Simulation summary

When a Mg2 O4 Pb1(101) slab [Pbam] is calculated with r2SCAN meta-GGA, the surface formation energy is 1.13 J m-2.